First-principles data

calcium- and titanium-codoped wurtzite AlN, with 8.33% and 8.33% of cation sites occupied, respectively, stress-free, one quasi-random Al40Ca4Ti4N48 cell by LDA -> piezoelectrically stiffened longitudinal sound velocity along the c axis 9.67 km/s
monoclinic (P21/c) Hf0.5Zr0.5O2 where Al and Si occupy 12.5% and 6.25% of the cation sites and compensating vacancies occupy 3.12% of the O sites, stress-free, one quasi-random Hf13Zr13Al4Si2O62 cell by LDA (remark: not checked against measurements) -> mean high-frequency relative permittivity 4.75
the gas-phase ion-pair formation e⁻ + WSF → WS⁺ + F⁻ + e⁻ by B2GP-PLYP-D3(BJ)//ωB97X-D3(BJ) (remark: not checked against measurements; spin-contaminated) -> Eth (thermochemical, 0 K) 10.12 eV
gas-phase DEA reaction e⁻ + Si2F6 → SiF3⁻ + SiF3, parent molecule: hexafluorodisilane by ωB97M-V//ωB97X-D3(BJ) (remark: not checked against measurements) -> Eth (thermochemical, 0 K) 1.19 eV
tetragonal SnO, beryllium at the tin position (BeSn) by HSE06 -> nearest-neighbor Be-O distance (charge state 0) 1.59 angstrom, beryllium displacement from the lattice site in the 0 charge state 1.10 angstrom
pseudomorphic Fe on Cu(100) by PBEsol (remark: the same calculation in r2SCAN+rVV10 missed its lab check on wetting) -> film growth energy per atom for ML 1 with unstrained bulk metal as the reference (negative sign = wetting) 0.69 eV, energy per atom to add ML 2, referenced to strain-free bulk metal 0.05 eV, energy per atom to add ML 3, referenced to strain-free bulk metal 0.19 eV, change in surface energy on adding the first monolayer, relative to the bulk metal 1.74 J m⁻², first-layer binding energy per atom with respect to isolated gas-phase atoms (positive if bound) 4.97 eV, energy change per atom on swapping the first monolayer with the substrate's outermost layer -0.32 eV
cubic ZrC (Fm-3m), copper diffusion via vacancies, on C's site, paired with a vacancy of C by PBEsol on r²SCAN geometries (remark: the same calculation in r2SCAN missed its lab check) -> Ea for diffusion at constant cv 2.82 eV
gas-phase reaction SiI3OCH(CH3)2 → CH3CHCH2 + SiI3OH by ωB97M-V//PBE0-D3(BJ) (remark: this method missed its lab check on main-group barriers) -> ΔH‡ at 298 K for one step 215.5 kJ mol⁻¹
loss of one H atom from adsorbed CCHCHCO to the W(110) surface, leaving CCCHCO* and H* by optB88-vdW//rev-vdW-DF2 (remark: not checked against measurements) -> reaction energy for separately adsorbed reactants and products 0.11 eV
rutile-type TiO2, (111) film clamped to the lattice of RuO2, space group Cm, the ideal rutile cell's axes a ≤ b by PBEsol (remark: not checked against measurements; its symmetry isn't settled) -> lattice constant a 4.539 angstrom, lattice constant b 4.539 angstrom, c lattice parameter 2.971 angstrom, cell volume divided by the number of formula units 30.59 Å³, maximum deviation from 90° of the angles between lattice vectors 1.8 degrees
pristine monoclinic HfO2(-111), one impact of a neutral 5 eV O atom, incident along the normal, aimed at a point 0.1 Å from the highest Hf atom, on a line that passes 1.69 Å from O at the top and 0.10 Å from Hf 0.9 Å below the top, slab at 0 K, depths below the host's highest atom, negative above it by r²SCAN molecular dynamics (remark: the total energy wasn't well conserved; one trajectory, not a mean) -> slab kinetic energy at 55 fs 1.24 eV, slab kinetic energy at 66.8 fs 1.01 eV, slab kinetic energy at 80 fs 1.86 eV, slab kinetic energy at 93 fs 1.14 eV, slab kinetic energy at 135.8 fs 1.16 eV, slab kinetic energy at 176.5 fs 1.90 eV
gaseous GeCl(NH2), name: amidochlorogermanium by ωB97M-V without VV10//ωB97X-D3(BJ) -> permanent electric dipole moment 2.87 D
Mg(CF3) + Cl channel of gas-phase Mg(CF3)Cl dissociation by CCSD(T)//ωB97X-D3(BJ) (remark: not checked against measurements) -> energy required to break the bond at T = 0 K 4.75 eV
single Mo adatom on the Ru(0001) surface whose outermost layer is one-quarter In by r²SCAN+rVV10 (remark: this method missed its lab check on metal adatoms; the slab's magnetism may be an artefact; the added element's arrangement is assumed) -> energy change on adsorbing an isolated atom on the surface (negative if bound) -4.801 eV
CoSi2 (fluorite, C1), Σ11 (113)[1-10] symmetric tilt GB, Cl on Co site, one solute atom per 0.94 nm² by RPBE (remark: not checked against measurements; the fracture surfaces are metastable) -> Rice-Wang change in cleavage work per impurity atom (negative when embrittling), impurity left in place on cleavage -3.55 eV
non-crystalline Ta2O5 with 4.7 surface OH groups per square nanometer, bis(ethylcyclopentadienyl)ruthenium adsorbed on a full inhibitor layer of bis(dimethylamino)dimethylsilane (bound by SiMe2(NMe2)2 + H* → SiC4H12N* + C2H7N; 3.1 per nm²), 1.27 nm² cell by optB88-vdW//r²SCAN+rVV10 (remark: not checked against measurements; one patch of a glass that a learned potential made; the slab has a lower form) -> molecular adsorption energy (negative if bound) -0.81 eV